First-principles data

formula & space group & functional & lattice constant a [Å] & lattice constant b [Å] & lattice constant c [Å] & density [g/cm³] & mean distance to the nearest neighbour [Å] & β of the conventional cell [°] \\
\hline
monoclinic In$_2$Po$_5$ & C2/m, monoclinic & HSE06+D3 & 13.86 & 4.468 & 10.19 & 8.106 & 2.913 & 124.2 \\